{"compound": "Hf₂Pd₃Cu₄ intermetallic", "space_group": "C2/m, monoclinic", "method": "r²SCAN", "mean interband ε2 from 800 to 2500 nm": 27}
{"compound": "ScVCo intermetallic", "space_group": "Imma, orthorhombic", "method": "r²SCAN", "resistivity times mean free path along worst axis [×10⁻¹⁶ Ω m²]": 16.9, "spin polarisation of current [%]": 12}
{"compound": "Ba2 Sb1 Se3", "space_group": "Immm, orthorhombic", "method": "r²SCAN+rVV10", "mean Bader charge (Ba) [e]": 1.45, "mean Bader charge (Sb) [e]": 0.59, "mean Bader charge (Se) [e]": -1.16}
{"compound": "Hf₂ZrMn intermetallic", "space_group": "P4/mmm, tetragonal", "method": "r²SCAN", "volume [Å³/atom]": 20.6}
{"compound": "Ba2Pd", "space_group": "R3m", "method": "r²SCAN+rVV10", "mean Bader charge (Ba) [e]": 0.81, "mean Bader charge (Pd) [e]": -1.62}
{"compound": "KYCu2O4", "space_group": "P4/mmm", "method": "r²SCAN", "mean electron mass [m_e]": 0.84}
{"compound": "BaF3", "space_group": "P21/m", "method": "r²SCAN", "electron mass (at 20° from the normal to the bc plane) [m_e]": 1.7, "electron mass (along b) [m_e]": 22, "electron mass (at 20° from c) [m_e]": 30}
{"compound": "ScPtAu2", "space_group": "P4mm", "method": "r²SCAN", "energy of formation [eV/atom]": -0.77}
{"compound": "Mn2As3", "space_group": "R-3c", "method": "r²SCAN", "volume [Å³/atom]": 17.6}
{"compound": "TlPO4·H2O", "space_group": "P-1", "method": "r²SCAN", "energy above hull [meV/atom]": 0.0, "cohesive energy [eV/atom]": 4.23, "density [g/cm³]": 5.43, "formation energy with spin-orbit coupling [eV/atom]": -1.514}
{"compound": "lithium americium arsenide (Li₃AmAs₂)", "space_group": "P-3m1, trigonal", "method": "r²SCAN", "resistivity times mean free path along worst axis [×10⁻¹⁶ Ω m²]": 89.7}
{"compound": "PrCoIn₅ intermetallic", "space_group": "P4/mmm, tetragonal", "method": "r²SCAN", "hydrostatic bulk modulus [GPa]": 67.2}
{"compound": "Ta₄NbIn intermetallic", "space_group": "C2/m, monoclinic", "method": "r²SCAN", "elastic constant (C11) [GPa]": 238, "elastic constant (C12) [GPa]": 144, "elastic constant (C13) [GPa]": 146, "elastic constant (C22) [GPa]": 240, "elastic constant (C23) [GPa]": 144, "elastic constant (C33) [GPa]": 265}
{"compound": "Ba₃Rh₂Sn₄ intermetallic", "space_group": "C2/m, monoclinic", "method": "r²SCAN", "resistivity times mean free path along worst axis [×10⁻¹⁶ Ω m²]": 55.7}
{"compound": "ordered Sr₀.₅Ca₀.₅AuSb", "space_group": "P-3m1, trigonal", "method": "r²SCAN+rVV10", "interband ε2 (3 eV)": 13, "interband ε2 (5 eV)": 6.4}
{"compound": "FePt₅ intermetallic", "space_group": "Amm2, orthorhombic", "method": "r²SCAN", "net moment [μB/atom]": 0.87}